Calculated properties

Crystal; Symmetry; Case; Functional; Result
CsPbO₆I; P312; constrained to the CsGeO₆I lattice; DFT-HSE06; wavenumber of the lowest-lying optical phonon at the Brillouin zone centre (negative if imaginary) 42.97 cm⁻¹
MgZn₅Te₆; P3m1; -; MACE-MPA-0+D3(BJ) (machine-learned potential); wavenumber of the lowest-lying optical phonon at the Brillouin zone centre (negative if imaginary) 21.88 cm⁻¹
Y2Se3; R-3c; -; B3PW91; wavenumber of the lowest-lying optical phonon at the Brillouin zone centre (negative if imaginary) 64.52 cm⁻¹
MgSnP₂O₈; C2/m; -1% biaxial strain parallel to (100); DFT-PBEsol; "wavenumber of the lowest-lying optical phonon at the Brillouin zone centre (negative if imaginary) 149.8 cm⁻¹; relative permittivity ε_r (electronic contribution, averaged over directions) 3.110; long-wavelength index of refraction (isotropic average) 1.764"